Within r2SCAN, wurtzite-type AlN with magnesium substituted on 16.7% and zirconium on 16.7% of the cation sites (cell and ions relaxed to zero stress, one Al32Mg8Zr8N48 SQS cell, single ferroelectric domain) (remark: the same calculation in r2SCAN+rVV10 missed its lab check) is found to have a piezoelectric charge coefficient (d33) of 15.5 pm/V, a piezoelectric charge coefficient (d31) of -5.7 pm/V, a piezoelectric charge coefficient (d15) of -3.0 pm/V and a d33,f with in-plane substrate clamping, along c of 9.77 pm/V.

wurtzite Zn0.67Mg0.33O with Al on 4.17% of the cation sites and compensating vacancies on 2.08% of the cation sites (stress-free, one quasi-random Zn29Mg16Al2O48 cell, single domain) was studied in LDA (remark: the same calculation in r2SCAN+rVV10 missed its lab check), where its piezoelectric charge coefficient (d33) equals 16.2 pm/V, its piezoelectric charge coefficient (d31) equals -7.3 pm/V, its piezoelectric charge coefficient (d15) equals -11.6 pm/V and its d33,f with in-plane substrate clamping, along c equals 7.93 pm/V.

wurtzite ZnO alloyed with Ca at 25% of the cation sites (cell and ions relaxed to zero stress, one Zn36Ca12O48 SQS cell, single ferroelectric domain) was studied in r2SCAN (remark: the same calculation in r2SCAN+rVV10 missed its lab check), where its piezoelectric charge coefficient (d33) equals 32.9 pm/V, its piezoelectric charge coefficient (d31) equals -13.7 pm/V, its piezoelectric charge coefficient (d15) equals -12.0 pm/V and its d33,f with in-plane substrate clamping, along c equals 12.89 pm/V.

polar orthorhombic (Pca21) HfO2 with Ba on 6.25% of the cation sites and compensating vacancies on 3.12% of the O sites (fully relaxed, one Hf30Ba2O62 special quasirandom structure (SQS), single-domain, x_1 along the long axis and x_3 along P, with P referenced to fluorite) was studied in r2SCAN+rVV10 (remark: not checked against measurements), where its piezoelectric charge coefficient (d33) equals -2.4 pm/V, its piezoelectric charge coefficient (d31) equals -2.4 pm/V, its piezoelectric charge coefficient (d32) equals -3.7 pm/V, its piezoelectric charge coefficient (d15) equals -3.9 pm/V, its piezoelectric charge coefficient (d24) equals 4.6 pm/V and its d33,f with in-plane substrate clamping, along c equals -4.29 pm/V.

polar o-Hf0.5Zr0.5O2 co-doped on the cation sublattice with Ge (6.25%) and Ti (6.25%) (fully relaxed, one Hf14Zr14Ge2Ti2O64 special quasirandom structure (SQS), single-domain, x_1 along the long axis and x_3 along P, with P referenced to fluorite) was studied in PBEsol (remark: not checked against measurements; uncertain, as one strain is very soft; functionals disagree widely), where its piezoelectric charge coefficient (d33) equals -2.7 pm/V.

wurtzite AlN alloyed with Dy at 25% of the cation sites (cell and ions relaxed to zero stress, one Al36Dy12N48 SQS cell, single ferroelectric domain) was studied in LDA (remark: the same calculation in r2SCAN+rVV10 missed its lab check), where its piezoelectric charge coefficient (d33) equals 13.5 pm/V, its piezoelectric charge coefficient (d31) equals -5.8 pm/V, its piezoelectric charge coefficient (d15) equals -5.2 pm/V and its d33,f with in-plane substrate clamping, along c equals 7.86 pm/V.

polar orthorhombic Hf0.5Zr0.5O2 whose cation sites are 6.25% La and 3.12% Ge, with 1.56% of the O sites vacant to compensate (fully relaxed, one Zr15Hf14La2GeO63 special quasirandom structure (SQS), single-domain, x_1 along the long axis and x_3 along P, with P referenced to fluorite) was studied in r2SCAN (remark: not checked against measurements), where its piezoelectric charge coefficient (d33) equals -1.4 pm/V, its piezoelectric charge coefficient (d31) equals -3.8 pm/V, its piezoelectric charge coefficient (d32) equals -1.8 pm/V, its piezoelectric charge coefficient (d15) equals -2.5 pm/V, its piezoelectric charge coefficient (d24) equals 9.7 pm/V and its d33,f with in-plane substrate clamping, along c equals -3.14 pm/V.

Within r2SCAN, polar o-ZrO2 co-doped on the cation sublattice with La (6.25%) and Ta (6.25%) (fully relaxed, one Zr28La2Ta2O64 special quasirandom structure (SQS), single-domain, x_1 along the long axis and x_3 along P, with P referenced to fluorite) (remark: not checked against measurements) is found to have a piezoelectric charge coefficient (d33) of -2.6 pm/V, a piezoelectric charge coefficient (d31) of -5.7 pm/V, a piezoelectric charge coefficient (d32) of -2.3 pm/V, a piezoelectric charge coefficient (d15) of -4.5 pm/V, a piezoelectric charge coefficient (d24) of 9.6 pm/V and a d33,f with in-plane substrate clamping, along c of -4.89 pm/V.

wurtzite GaN with Li on 12.5% of the cation sites and P on 12.5% of the cation sites (stress-free, one quasi-random Ga36Li6P6N48 cell, single domain) was studied in HSE06 (remark: the same calculation in r2SCAN+rVV10 missed its lab check), where its piezoelectric charge coefficient (d33) equals 1.6 pm/V, its piezoelectric charge coefficient (d31) equals -1.1 pm/V, its piezoelectric charge coefficient (d15) equals -2.7 pm/V and its d33,f with in-plane substrate clamping, along c equals 0.97 pm/V.

Within HSE06, polar orthorhombic (Pca21) HfO2 with Be on 9.38% of the cation sites and compensating vacancies on 4.69% of the O sites (stress-free, one quasi-random Hf29Be3O61 cell, single domain, axis 1 the long one and 3 along the polarization as counted from fluorite) (remark: not checked against measurements; the polar phase is strongly distorted; a more distorted form of the stress-free polar phase is lower) is found to have a piezoelectric charge coefficient (d33) of -1.1 pm/V, a piezoelectric charge coefficient (d31) of -3.0 pm/V, a piezoelectric charge coefficient (d32) of -1.6 pm/V, a piezoelectric charge coefficient (d15) of -1.5 pm/V, a piezoelectric charge coefficient (d24) of 6.9 pm/V and a d33,f with in-plane substrate clamping, along c of -2.34 pm/V.

polar orthorhombic (Pca21) ZrO2 with Y on 12.5% of the cation sites and Nb on 12.5% of the cation sites (stress-free, one quasi-random Zr24Y4Nb4O64 cell, single domain, axis 1 the long one and 3 along the polarization as counted from fluorite) was studied in HSE06 (remark: not checked against measurements), where its piezoelectric charge coefficient (d33) equals -3.6 pm/V, its piezoelectric charge coefficient (d31) equals -15.0 pm/V, its piezoelectric charge coefficient (d32) equals -3.4 pm/V, its piezoelectric charge coefficient (d15) equals -8.5 pm/V, its piezoelectric charge coefficient (d24) equals 8.9 pm/V and its d33,f with in-plane substrate clamping, along c equals -6.54 pm/V.

wurtzite BeO alloyed with Mg at 8.33% of the cation sites (cell and ions relaxed to zero stress, one Be44Mg4O48 SQS cell, single ferroelectric domain) was studied in r2SCAN+rVV10 (remark: not checked against measurements), where its piezoelectric charge coefficient (d33) equals 2.2 pm/V, its piezoelectric charge coefficient (d31) equals -1.0 pm/V, its piezoelectric charge coefficient (d15) equals -0.7 pm/V and its d33,f with in-plane substrate clamping, along c equals 1.73 pm/V.

polar orthorhombic (Pca21) HfO2 with Sm on 12.5% of the cation sites and compensating vacancies on 3.12% of the O sites (fully relaxed, one Hf28Sm4O62 special quasirandom structure (SQS), single-domain, x_1 along the long axis and x_3 along P, with P referenced to fluorite) was studied in LDA (remark: not checked against measurements), where its piezoelectric charge coefficient (d33) equals -2.1 pm/V, its piezoelectric charge coefficient (d31) equals 2.5 pm/V, its piezoelectric charge coefficient (d32) equals -2.8 pm/V, its piezoelectric charge coefficient (d15) equals 5.4 pm/V, its piezoelectric charge coefficient (d24) equals 10.3 pm/V and its d33,f with in-plane substrate clamping, along c equals -2.35 pm/V.

Within HSE06, polar o-ZrO2 co-doped on the cation sublattice with Al (3.12%) and Ta (3.12%) (fully relaxed, one Zr30AlTaO64 special quasirandom structure (SQS), single-domain, x_1 along the long axis and x_3 along P, with P referenced to fluorite) (remark: not checked against measurements) is found to have a piezoelectric charge coefficient (d33) of -1.7 pm/V, a piezoelectric charge coefficient (d31) of -6.6 pm/V, a piezoelectric charge coefficient (d32) of -2.4 pm/V, a piezoelectric charge coefficient (d15) of -5.7 pm/V, a piezoelectric charge coefficient (d24) of 8.5 pm/V and a d33,f with in-plane substrate clamping, along c of -3.97 pm/V.

La-doped polar orthorhombic ZrO2 (Pca2₁) with La on 6.25% of cation sites, compensating vacancies on 1.56% of O sites, and the dopants filling adjacent cation planes normal to b in turn (cell and ions relaxed to zero stress, Zr30La2O63 cell, single-domain state, 1 along the long axis, 3 along P measured from the fluorite phase) was studied in HSE06 (remark: not checked against measurements), where its piezoelectric charge coefficient (d33) equals -1.7 pm/V, its piezoelectric charge coefficient (d31) equals -6.0 pm/V, its piezoelectric charge coefficient (d32) equals -2.1 pm/V, its piezoelectric charge coefficient (d15) equals -7.4 pm/V, its piezoelectric charge coefficient (d24) equals 6.9 pm/V and its d33,f with in-plane substrate clamping, along c equals -3.87 pm/V.

wurtzite GaN with La on 8.33% of the cation sites (stress-free, one quasi-random Ga44La4N48 cell, single domain) was studied in PBEsol (remark: the same calculation in r2SCAN+rVV10 missed its lab check), where its piezoelectric charge coefficient (d33) equals 4.3 pm/V, its piezoelectric charge coefficient (d31) equals -2.2 pm/V, its piezoelectric charge coefficient (d15) equals -4.8 pm/V and its d33,f with in-plane substrate clamping, along c equals 2.93 pm/V.

wurtzite-type AlN with boron substituted on 4.17% and lanthanum on 4.17% of the cation sites (cell and ions relaxed to zero stress, one Al44B2La2N48 SQS cell, single ferroelectric domain) was studied in PBEsol (remark: the same calculation in r2SCAN+rVV10 missed its lab check), where its piezoelectric charge coefficient (d33) equals 6.7 pm/V, its piezoelectric charge coefficient (d31) equals -2.8 pm/V, its piezoelectric charge coefficient (d15) equals -4.5 pm/V and its d33,f with in-plane substrate clamping, along c equals 4.85 pm/V.

Within LDA, polar o-HfO2 co-doped on the cation sublattice with Sc (12.5%) and Nb (12.5%) (fully relaxed, one Hf24Sc4Nb4O64 special quasirandom structure (SQS), single-domain, x_1 along the long axis and x_3 along P, with P referenced to fluorite) (remark: not checked against measurements) is found to have a piezoelectric charge coefficient (d33) of -2.3 pm/V, a piezoelectric charge coefficient (d31) of -2.3 pm/V, a piezoelectric charge coefficient (d32) of -2.0 pm/V, a piezoelectric charge coefficient (d15) of -2.6 pm/V, a piezoelectric charge coefficient (d24) of 8.1 pm/V and a d33,f with in-plane substrate clamping, along c of -3.76 pm/V.

Within LDA, hexagonal wurtzite Zn0.67Mg0.33O with 4.17% oxygen deficiency in the form of uncompensated vacancies (cell and ions relaxed to zero stress, one Zn32Mg16O46 SQS cell, single ferroelectric domain) (remark: the same calculation in r2SCAN+rVV10 missed its lab check) is found to have a piezoelectric charge coefficient (d33) of 15.3 pm/V, a piezoelectric charge coefficient (d31) of -6.7 pm/V, a piezoelectric charge coefficient (d15) of -9.6 pm/V and a d33,f with in-plane substrate clamping, along c of 7.78 pm/V.

Within r2SCAN, polar orthorhombic (Pca21) Hf0.5Zr0.5O2 with La on 18.8% of the cation sites and compensating vacancies on 4.69% of the O sites (fully relaxed, one Hf13Zr13La6O61 special quasirandom structure (SQS), single-domain, x_1 along the long axis and x_3 along P, with P referenced to fluorite) (remark: not checked against measurements; the polar phase is strongly distorted; functionals disagree widely) is found to have a piezoelectric charge coefficient (d33) of -0.3 pm/V and a d33,f with in-plane substrate clamping, along c of -1.74 pm/V.

Within r2SCAN, wurtzite AlN alloyed with Gd at 41.7% of the cation sites (cell and ions relaxed to zero stress, one Al28Gd20N48 SQS cell, single ferroelectric domain) (remark: the same calculation in r2SCAN+rVV10 missed its lab check) is found to have a piezoelectric charge coefficient (d33) of 18.3 pm/V, a piezoelectric charge coefficient (d31) of -8.7 pm/V, a piezoelectric charge coefficient (d15) of -7.0 pm/V and a d33,f with in-plane substrate clamping, along c of 8.78 pm/V.

w-Al0.75Sc0.25N with 2.08% of the anion sites occupied by C and 2.08% by O (cell and ions relaxed to zero stress, one Al36Sc12CN46O SQS cell, single ferroelectric domain) was studied in PBEsol (remark: the same calculation in r2SCAN+rVV10 missed its lab check), where its piezoelectric charge coefficient (d33) equals 20.1 pm/V, its piezoelectric charge coefficient (d31) equals -7.2 pm/V, its piezoelectric charge coefficient (d15) equals -2.7 pm/V and its d33,f with in-plane substrate clamping, along c equals 11.69 pm/V.

Within HSE06, wurtzite AlN alloyed with Sc at 4.17% of the cation sites (cell and ions relaxed to zero stress, one Al46Sc2N48 SQS cell, single ferroelectric domain) is found to have a piezoelectric charge coefficient (d33) of 6.2 pm/V, a piezoelectric charge coefficient (d31) of -2.5 pm/V, a piezoelectric charge coefficient (d15) of -2.7 pm/V and a d33,f with in-plane substrate clamping, along c of 4.58 pm/V.

polar orthorhombic ZrO2 whose cation sites are 12.5% Al and 6.25% Ti, with 3.12% of the O sites vacant to compensate (fully relaxed, one Zr26Al4Ti2O62 special quasirandom structure (SQS), single-domain, x_1 along the long axis and x_3 along P, with P referenced to fluorite) was studied in LDA (remark: not checked against measurements; uncertain, as one strain is very soft), where its piezoelectric charge coefficient (d33) equals -5.4 pm/V, its piezoelectric charge coefficient (d31) equals -1.8 pm/V, its piezoelectric charge coefficient (d32) equals -1.7 pm/V, its piezoelectric charge coefficient (d15) equals -3.5 pm/V and its piezoelectric charge coefficient (d24) equals 7.8 pm/V.